Simulation summary

compound; symmetry; system; method; remark; result; observed
ScGeNO2; I212121; on the lattice of ScHfNO2; DFT-PBEsol; -; hole conductivity effective mass (directional harmonic mean) 1.321 m_e; -
vanadium ditelluride; R3m; -; LDA (VWN); doubtful: differences from other cells or methods may come from unequal k-meshes, smearings or other settings; "DOS near EF (about ±0.2 eV) 0.758 states/eV per atom; spin polarisation near the Fermi level -23.34 %; maximum site-projected spin moment 0.619 μ_B"; -
Ta3PdAu2; P4/mmm; -; SOGGA11; -; mean atomic volume 17 A^3/atom; -
bismuth telluride; P-3m1; -; PBE0; -; calculated lowest direct bandgap 1.682 eV; Bi2Te3 (R-3m): smallest direct gap 0.18 eV
ZnY2Cu2; P4/mbm; -; vdW-DF2; doubtful: it includes the strain energy of another functional's geometry; formation enthalpy -0.3 eV/atom; -
BaCaSbBr; R-3m; -; SevenNet-0 (machine-learned potential); -; mean atomic volume 39 A^3/atom; -
Zr2Pd7; C2/m; -; MACE-MPA-0 (machine-learned potential); without LO-TO splitting; maximum zone-center phonon frequency (no LO-TO splitting) 317 1/cm; -
Sn7C; Pmm2; -; DFT (r2SCAN); -; DOS near EF (about ±0.2 eV) 0.148 states/eV per atom; -
NdIrP; I41md; -; DFT-PBEsol; -; mean atomic volume 19 A^3/atom; -
Ca2NiO4; I4/mmm; spins alternating (101) planes; DFT-PBEsol; -; "DOS near EF (about ±0.4 eV) 0.873 states/eV per atom; maximum site-projected spin moment 0.019 μ_B; total energy relative to the FM-initialised calculation -93.33 meV per Ni atom"; -
Al2Ge2O7; C2/c; -; DFT (r2SCAN); -; calculated lowest direct bandgap 4.354 eV; -
PbMn2Cl6; P-31m; +2% uniaxial strain along [0001], other dimensions held; DFT (LDA); -; magnetic moment 1.1 Bohr magnetons per atom; -
CsCrTe2; R3m; -; MACE-MPA-0 (machine-learned potential); without LO-TO splitting; maximum zone-center phonon frequency (no LO-TO splitting) 199 1/cm; -
A15-type V3Ge; -; +1.5% uniaxial strain along [110]; hybrid DFT (HSE06); -; calculated band gap Eg 0.0 eV; unstrained V3Ge (A15, Pm-3n): band gap 0 eV (a metal, no gap)
HgSc2Zr; P4/mmm; on the lattice of MgSc2Zr; hybrid DFT (HSE06); -; calculated band gap Eg 0.0 eV; -
W2S2SeTe; P3m1; -3% biaxial strain in the (0001) plane; MACE-MPA-0+D3(BJ) (machine-learned potential); -; mean atomic volume 19 A^3/atom; -
SrCaO2; R-3m; -; hybrid DFT (HSE06); -; "cell length a 3.525 Å; c-axis length 17.31 Å; crystal density 4.271 g/cm3; mean nearest-neighbour distance 2.472 Å; distance from strontium to the closest atom in its first coordination shell 2.541 Å; maximum first-shell bond length around strontium 2.541 Å"; -
C6H18BGaO; P21/c; at 1 GPa; HSE06+D3; -; "maximum first-shell bond length around oxygen 1.451 Å; volume change -7.804 %"; -
NbMo2Mn6Si3; C2/m; -; DFT (r2SCAN); -; mean atomic volume 12 A^3/atom; -
SrCu2O3; Cmmm; -3% uniaxial strain along [001]; MACE-MPA-0 (machine-learned potential); -; "total energy per atom referenced to zero strain 3.673 meV/atom; stress along the uniaxial loading direction (positive for tension) -2.894 GPa"; -
OsS2; Pnnm; on the lattice of FeS2; TPSS; -; calculated band gap Eg 0.3 eV; unstrained OsS2 (Pa-3): optical gap 2.0 eV (298 K)
Fe6Co2Pt3Ni; Amm2; +2.25% biaxial strain in the (100) plane; WC; -; calculated band gap Eg 0.0 eV; -
nitrogen; P-1; +1.5% uniaxial strain along [010], other dimensions held; MACE-MPA-0+D3(BJ) (machine-learned potential); -; "total energy per atom referenced to zero strain 0.121 meV/atom; stress along the uniaxial loading direction (positive for tension) 0.054 GPa"; -
Lu4FeCd3; P4/mmm; -; PET-OMat-S (machine-learned potential); doubtful: it relaxed to a cell whose proportions differ from the given one's by over 8%; wavenumber of the lowest-lying optical phonon at the Brillouin zone centre (negative if imaginary) 34.49 1/cm; -